DFT results

formula & space group & theory & remark & In₂O₃–Ti₂O₃ mixing energy (R-3c endmembers as reference) [meV per atom] \\
\hline
TiInO3 & R3c & revPBE & doubtful: it includes the strain energy of another functional's geometry & 53.25 \\